compound  symmetry  case  method  remark  result  observed
ScNbFe4  F-43m  -  PET-OMat-S (machine-learned potential)  -  formation energy per atom -0.20 eV/atom  -
Cu3AuSb8  C2/m  -  PBEsol  -  formation energy per atom 0.02 eV/atom  -
In4LiI5  R-3m  on the lattice of Ag4LiI5  r²SCAN  -  electronic density of states near the Fermi level (within about 0.2 eV) 0.028 states/eV per atom  -
AlBN2  R3m  under +1.5% shear between [1-100] and [0001]  r²SCAN  -  strain-induced change in total energy 0.770 meV atom⁻¹; tangential stress 2.027 GPa  -
α-bismuth(III) telluride  -  uniaxial strain ε = -3% along [11-20]  r2SCAN+D3(BJ)  -  lattice constant c 31.77 angstrom; ρ_calc 7.689 g/cm³; mean nearest-neighbour distance 3.082 angstrom; minimum first-shell distance around Bi 3.042 angstrom; largest Bi–ligand distance in the first coordination shell 3.250 angstrom; average Poisson strain 0.996 %  unstrained Bi2Te3 (R-3m): a = 4.38, c = 30.57 Å; unstrained Bi2Te3 (tetradymite, R-3m): density = 7.7 g/cm³
NaLi2Zr3Rh3Sn3  Imm2  -  PBEsol  -  ε(0) 29.1  -
In4GaAsSb4  R3m  -  LDA  -  volume per atom 31.3 A^3/atom  -
AlGa2Ge  P4/mmm  -  PET-OMat-S (machine-learned potential)  -  bulk modulus B 62 GPa  -
CrLi8  I4/mmm  on the lattice of CrAu8  PBEsol  without LO-TO splitting  ω_max(Γ) 383 cm⁻¹  -
LaHBrI  P63mc  -  r2SCAN+D3(BJ)  -  volume per atom 27.8 A^3/atom  -
CsLuO2  P63/mmc  -  LDA  -  volume per atom 16.7 A^3/atom  -
AlB3N4  P-4m2  biaxially strained by +3.6% in the (001) plane  B1WC  -  computed electronic band gap 4.24 eV  -